{"formula": "HfZrO4", "sg": "Pc", "case": "vacancy of O next to a vacancy of O, polar orthorhombic phase, Hf and Zr in alternate (001) planes, charge 0, on the O site with 2 Hf at 2.12 to 2.24 Å and 2 Zr at 2.15 to 2.26 Å, atom: Hf with 5 O at 2.07 to 2.18 Å, 2.1 Å from the defect", "xc": "HSE06 ΔSCF on r²SCAN geometries", "remark": "such values missed their lab check, which had only other elements; the frozen core may make Hf's shifts 10 to 20% too large", "core-level Hf 4f binding-energy shift (relative to the perfect crystal) [eV]": -0.94}
{"formula": "(001)-oriented monoclinic HfO2 on amorphous SiO2", "case": "Hf atom (bonded to 6 O at 1.92 to 2.20 Å; 5.3 Å from the defect's centre; 1.2 Å into the monoclinic HfO2 from the interface) at interstitial H (charge +1; 1.5 Å into the amorphous SiO2 from the interface) in a stack", "xc": "PBEsol ΔSCF on HSE06 geometries", "remark": "atoms' shifts narrowly missed their lab check; one small model of the interface; the frozen core made Hf's shifts 21% too large in test molecules", "core-level Hf 4f binding-energy shift (relative to the same atom without the defect) [eV]": 0.22, "initial-state part of the Hf 4f shift (relative to the same atom without the defect) [eV]": 0.22, "final-state (screening) part of the Hf 4f shift (relative to the same atom without the defect) [eV]": 0.00}
{"formula": "amorphous HfO2 on an amorphous In3GaZn2O8 substrate", "case": "Hf atom (bonded to 6 O at 1.99 to 2.25 Å; 2.4 Å from the defect's centre; 0.5 Å into the amorphous HfO2 from the interface) at an O vacancy (charge 0; 1.6 Å into the amorphous In3GaZn2O8 from the interface) in a stack", "xc": "HSE06 ΔSCF", "remark": "atoms' shifts narrowly missed their lab check; one small model of the interface; the frozen core made Hf's shifts 21% too large in test molecules", "core-level Hf 4f binding-energy shift (relative to the mean line inside the amorphous HfO2 without the defect) [eV]": 0.06}
{"formula": "HfO2-on-GaAs heterostructure with (110) substrate orientation", "case": "Hf atom (bonded to 5 O at 1.97 to 2.24 Å and 1 As at 2.91 Å; 1.9 Å into the amorphous HfO2 from the interface) in a stack", "xc": "HSE06 ΔSCF", "remark": "atoms' shifts narrowly missed their lab check; one small model of the interface; the frozen core made Hf's shifts 21% too large in test molecules", "core-level Hf 4f binding-energy shift (relative to the mean line inside the amorphous HfO2) [eV]": -0.13}
{"formula": "amorphous HfO2 on an amorphous In2O3 substrate", "case": "Hf atom (bonded to 6 O at 1.94 to 2.49 Å; 3.0 Å from the defect's centre; 0.6 Å into the amorphous HfO2 from the interface) at an O vacancy with added 2 H (charge +4; 2.1 Å into the amorphous In2O3 from the interface) in a stack", "xc": "r²SCAN ΔSCF on HSE06 geometries", "remark": "atoms' shifts narrowly missed their lab check; one small model of the interface; the passivant doesn't stay bonded at the defect; the frozen core made Hf's shifts 21% too large in test molecules", "core-level Hf 4f binding-energy shift (relative to the mean line inside the amorphous HfO2 without the defect) [eV]": 0.87}
{"formula": "amorphous HfO2 on monolayer WS2", "case": "Hf atom (bonded to 7 O at 2.09 to 2.32 Å; 5.5 Å into the amorphous HfO2 from the interface) in a stack", "xc": "r²SCAN ΔSCF on HSE06+D3(BJ) geometries", "remark": "atoms' shifts narrowly missed their lab check; one small model of the interface; the frozen core made Hf's shifts 21% too large in test molecules", "core-level Hf 4f binding-energy shift (relative to the mean line inside the amorphous HfO2) [eV]": 0.33}
{"formula": "baddeleyite-type hafnia", "case": "oxygen–tungsten complex (O_i–W_Hf), charge 0, atom: Hf with 8 O at 2.05 to 2.34 Å, 2.2 Å from the defect", "xc": "PBEsol ΔSCF on r²SCAN geometries", "remark": "such values missed their lab check, which had only other elements; the frozen core may make Hf's shifts 10 to 20% too large", "core-level Hf 4f binding-energy shift (relative to the perfect crystal) [eV]": 0.30}
{"formula": "1L MoS2 covered by amorphous HfO2", "case": "Hf atom (bonded to 6 O at 2.02 to 2.46 Å; 2.1 Å from the defect's centre; 2.0 Å into the amorphous HfO2 from the interface) at an O dangling bond (backed by one Hf) (charge -1; 2.0 Å into the amorphous HfO2 from the interface) in a stack", "xc": "r²SCAN ΔSCF on HSE06+D3(BJ) geometries", "remark": "atoms' shifts narrowly missed their lab check; one small model of the interface; the frozen core made Hf's shifts 21% too large in test molecules", "core-level Hf 4f binding-energy shift (relative to the mean line inside the amorphous HfO2 without the defect) [eV]": -0.41}
{"formula": "orthorhombic Hf0.5Zr0.5O2(100) film on an amorphous Al2O3 substrate", "case": "Hf atom (bonded to 6 O at 1.97 to 2.44 Å; 1.3 Å into the orthorhombic Hf0.5Zr0.5O2 from the interface) in a stack", "xc": "r²SCAN ΔSCF on HSE06 geometries", "remark": "atoms' shifts narrowly missed their lab check; one small model of the interface; the alloy is an ordered stand-in; the frozen core made Hf's shifts 21% too large in test molecules", "core-level Hf 4f binding-energy shift (relative to the mean line inside the orthorhombic Hf0.5Zr0.5O2) [eV]": -0.13}
{"formula": "TiN(001)/a-HfO2/TiN(001) stack with 5.2 extra O atoms per nm²", "case": "Hf atom (bonded to 7 O at 2.06 to 2.34 Å and 1 N at 2.75 Å; bonded to the added N; 3.4 Å into the amorphous HfO2 from the electrode's outer plane) at N on O's site (2.1 Å into the amorphous HfO2 from the electrode's outer plane) in a stack", "xc": "r²SCAN ΔSCF", "remark": "atoms' shifts narrowly missed their lab check; one small model of the interface; the stack has a lower, rebuilt form; the frozen core made Hf's shifts 21% too large in test molecules", "core-level Hf 4f binding-energy shift (relative to the same atom without the defect) [eV]": -0.06}
{"formula": "orthorhombic Hf0.5Zr0.5O2(100) film on an amorphous SiO2 substrate", "case": "Hf atom (bonded to 7 O at 1.93 to 2.26 Å; 2.7 Å from the defect's centre; 1.3 Å into the orthorhombic Hf0.5Zr0.5O2 from the interface) at interstitial H (charge +1; 4.0 Å into the orthorhombic Hf0.5Zr0.5O2 from the interface) in a stack", "xc": "HSE06 ΔSCF", "remark": "atoms' shifts narrowly missed their lab check; one small model of the interface; the alloy is an ordered stand-in; the frozen core made Hf's shifts 21% too large in test molecules", "core-level Hf 4f binding-energy shift (relative to the mean line inside the orthorhombic Hf0.5Zr0.5O2 without the defect) [eV]": 0.21}
{"formula": "HfO2-on-GaN heterostructure with (0001) substrate orientation", "case": "Hf atom (bonded to 4 O at 2.03 to 2.25 Å and 1 N at 2.21 Å; 1.1 Å into the amorphous HfO2 from the interface at the N face (000-1) of GaN) in a stack", "xc": "HSE06 ΔSCF", "remark": "atoms' shifts narrowly missed their lab check; one small model of the interface; the frozen core made Hf's shifts 21% too large in test molecules", "core-level Hf 4f binding-energy shift (relative to the mean line inside the amorphous HfO2) [eV]": 0.42}
{"formula": "monoclinic IGZO", "sg": "P2/m", "case": "lithium–hafnium complex (Li_Zn–Hf_In), Ga and Zn ordered in rows, charge 0, on the In site with 6 O at 2.17 to 2.23 Å, atom: Hf with 7 O at 2.03 to 2.35 Å, part of the defect", "xc": "HSE06 ΔSCF on r²SCAN geometries", "remark": "such values missed their lab check, which had only other elements; the frozen core may make Hf's shifts 10 to 20% too large", "core-level Hf 4f binding-energy shift (relative to Hf on Ga's site at charge +1) [eV]": -0.12}
{"formula": "1L WSe2 covered by amorphous HfO2", "case": "Hf atom (bonded to 8 O at 1.93 to 2.74 Å; 1.9 Å from the defect's centre; 2.9 Å into the amorphous HfO2 from the interface) at an O dangling bond (backed by two Hf) (charge -1; 1.5 Å into the amorphous HfO2 from the interface) in a stack", "xc": "r²SCAN ΔSCF on HSE06+D3(BJ) geometries", "remark": "atoms' shifts narrowly missed their lab check; one small model of the interface; the frozen core made Hf's shifts 21% too large in test molecules", "core-level Hf 4f binding-energy shift (relative to the mean line inside the amorphous HfO2 without the defect) [eV]": 0.08}
{"formula": "amorphous HfO2 on an amorphous Al2O3 substrate", "case": "Hf atom (bonded to 5 O at 1.98 to 2.25 Å; 2.3 Å from the defect's centre; 2.0 Å into the amorphous HfO2 from the interface) at an O vacancy (charge +2; 3.1 Å into the amorphous HfO2 from the interface) in a stack", "xc": "r²SCAN ΔSCF on HSE06 geometries", "remark": "atoms' shifts narrowly missed their lab check; one small model of the interface; the frozen core made Hf's shifts 21% too large in test molecules", "core-level Hf 4f binding-energy shift (relative to the same atom without the defect) [eV]": 1.21}
{"formula": "amorphous HfO2 on amorphous InGaZnO4", "case": "Hf atom (bonded to 5 O at 1.95 to 2.12 Å; 2.8 Å into the amorphous HfO2 from the interface) in a stack", "xc": "HSE06 ΔSCF", "remark": "atoms' shifts narrowly missed their lab check; one small model of the interface; the frozen core made Hf's shifts 21% too large in test molecules", "core-level Hf 4f binding-energy shift (relative to the mean line inside the amorphous HfO2) [eV]": -0.15}
{"formula": "amorphous HfO2 between Ru(0001) electrodes", "case": "Hf atom (bonded to 5 O at 2.09 to 2.15 Å and 2 Ru at 2.86 to 3.27 Å; 2.0 Å from the defect's centre; 2.6 Å into the amorphous HfO2 from the electrode's outer plane) at an O vacancy (2.2 Å into the amorphous HfO2 from the electrode's outer plane) in a stack", "xc": "PBEsol ΔSCF on r²SCAN geometries", "remark": "atoms' shifts narrowly missed their lab check; one small model of the interface; the stack has a lower, rebuilt form; includes a wider rearrangement of the stack; a final state screened by an electron from the metal, up to 1 eV under the poorly screened one; the shift's zero is unsure by a few tenths of an eV; the frozen core made Hf's shifts 21% too large in test molecules", "core-level Hf 4f binding-energy shift (relative to the mean line 3 to 5.5 Å from the metal in the amorphous HfO2 without the defect) [eV]": -0.30, "initial-state part of the Hf 4f shift (relative to the mean line 3 to 5.5 Å from the metal in the amorphous HfO2 without the defect) [eV]": 0.28, "final-state (screening) part of the Hf 4f shift (relative to the mean line 3 to 5.5 Å from the metal in the amorphous HfO2 without the defect) [eV]": -0.58}
{"formula": "monoclinic HfO2(010) sandwiched between W(110) electrodes with 5.6 additional O atoms/nm²", "case": "Hf atom (bonded to 5 O at 2.02 to 2.13 Å and 1 N at 2.13 Å; bonded to the added N; 2.9 Å into the monoclinic HfO2(010) from the electrode's outer plane) at N on O's site (1.7 Å into the monoclinic HfO2(010) from the electrode's outer plane) in a stack", "xc": "PBEsol ΔSCF on r²SCAN geometries", "remark": "atoms' shifts narrowly missed their lab check; one small model of the interface; without the defect, a final state screened by an electron from the metal, up to 1 eV under the poorly screened one; a final state screened by an electron from the metal, up to 1 eV under the poorly screened one; the frozen core made Hf's shifts 21% too large in test molecules", "core-level Hf 4f binding-energy shift (relative to the same atom without the defect) [eV]": -0.33, "initial-state part of the Hf 4f shift (relative to the same atom without the defect) [eV]": -0.21, "final-state (screening) part of the Hf 4f shift (relative to the same atom without the defect) [eV]": -0.12}
{"formula": "HfO2/InP(001) stack (In-terminated substrate)", "case": "Hf atom (bonded to 8 O at 2.03 to 2.78 Å; 3.4 Å into the amorphous HfO2 from the interface) in a stack", "xc": "PBEsol ΔSCF on HSE06 geometries", "remark": "atoms' shifts narrowly missed their lab check; one small model of the interface; the frozen core made Hf's shifts 21% too large in test molecules", "core-level Hf 4f binding-energy shift (relative to the mean line inside the amorphous HfO2) [eV]": -0.05, "initial-state part of the Hf 4f shift (relative to the mean line inside the amorphous HfO2) [eV]": 0.00, "final-state (screening) part of the Hf 4f shift (relative to the mean line inside the amorphous HfO2) [eV]": -0.05}
{"formula": "low quartz (silicon dioxide)", "case": "hafnium–fluorine complex (Hf_Si–F_O), charge +1, atom: Hf with 6 O at 1.89 to 2.84 Å, part of the defect", "xc": "HSE06 ΔSCF on r²SCAN geometries", "remark": "such values missed their lab check, which had only other elements; the frozen core may make Hf's shifts 10 to 20% too large", "core-level Hf 4f binding-energy shift (relative to Hf on Si's site at charge 0) [eV]": 1.62}
{"formula": "amorphous HfO2 on an amorphous InGa3Zn2O8 substrate", "case": "Hf atom (bonded to 5 O at 1.97 to 2.18 Å; 4.4 Å into the amorphous HfO2 from the interface) in a stack", "xc": "PBEsol ΔSCF on HSE06 geometries", "remark": "atoms' shifts narrowly missed their lab check; one small model of the interface; the frozen core made Hf's shifts 21% too large in test molecules", "core-level Hf 4f binding-energy shift (relative to the mean line inside the amorphous HfO2) [eV]": -0.12, "initial-state part of the Hf 4f shift (relative to the mean line inside the amorphous HfO2) [eV]": -0.16, "final-state (screening) part of the Hf 4f shift (relative to the mean line inside the amorphous HfO2) [eV]": 0.04}
{"formula": "HfO2 on (001) silicon", "case": "Hf atom (bonded to 7 O at 1.96 to 2.67 Å; 6.9 Å into the amorphous HfO2 from the interface) in a stack", "xc": "HSE06 ΔSCF", "remark": "atoms' shifts narrowly missed their lab check; one small model of the interface; the frozen core made Hf's shifts 21% too large in test molecules", "core-level Hf 4f binding-energy shift (relative to the mean line inside the amorphous HfO2) [eV]": -0.31}
{"formula": "orthorhombic Hf0.5Zr0.5O2 thin film between (111)-oriented TiN electrodes, with 5.6 additional oxygen atoms per square nanometer", "case": "Hf atom (bonded to 5 O at 2.05 to 2.15 Å and 1 F at 2.17 Å; bonded to the added F; 3.0 Å into the orthorhombic Hf0.5Zr0.5O2 from the electrode's outer plane that the polarization points towards) at F on O's site (2.0 Å into the orthorhombic Hf0.5Zr0.5O2 from the electrode's outer plane that the polarization points towards) in a stack", "xc": "PBEsol ΔSCF on r²SCAN geometries", "remark": "atoms' shifts narrowly missed their lab check; one small model of the interface; the oxide has a head-to-head domain wall; without the defect, a final state screened by an electron from the metal, up to 1 eV under the poorly screened one; a final state screened by an electron from the metal, up to 1 eV under the poorly screened one; the frozen core made Hf's shifts 21% too large in test molecules", "core-level Hf 4f binding-energy shift (relative to the same atom without the defect) [eV]": -0.34, "initial-state part of the Hf 4f shift (relative to the same atom without the defect) [eV]": -0.36, "final-state (screening) part of the Hf 4f shift (relative to the same atom without the defect) [eV]": 0.02}
{"formula": "amorphous HfO2 on an amorphous InGaZn4O7 substrate", "case": "Hf atom (bonded to 5 O at 2.02 to 2.42 Å and 1 N at 2.16 Å; bonded to the added N; 0.3 Å into the amorphous HfO2 from the interface) at an O vacancy with added NH (charge 0; 1.2 Å into the amorphous InGaZn4O7 from the interface) in a stack", "xc": "PBEsol ΔSCF on HSE06 geometries", "remark": "atoms' shifts narrowly missed their lab check; one small model of the interface; the frozen core made Hf's shifts 21% too large in test molecules", "core-level Hf 4f binding-energy shift (relative to the same atom without the defect) [eV]": -0.09, "initial-state part of the Hf 4f shift (relative to the same atom without the defect) [eV]": -0.03, "final-state (screening) part of the Hf 4f shift (relative to the same atom without the defect) [eV]": -0.06}
{"formula": "HfO2/SiO2 on Si(001) (model 2)", "case": "Hf atom (bonded to 6 O at 1.96 to 2.19 Å; 1.2 Å into the amorphous HfO2 from the SiO2/HfO2 interface nearest the channel's lower face) in a stack", "xc": "PBEsol ΔSCF on HSE06 geometries", "remark": "atoms' shifts narrowly missed their lab check; one small model of the interface; a final state kept from drawing electrons into an empty level; the frozen core made Hf's shifts 21% too large in test molecules", "core-level Hf 4f binding-energy shift (relative to the mean line inside the amorphous HfO2) [eV]": -0.16, "initial-state part of the Hf 4f shift (relative to the mean line inside the amorphous HfO2) [eV]": -0.31, "final-state (screening) part of the Hf 4f shift (relative to the mean line inside the amorphous HfO2) [eV]": 0.15}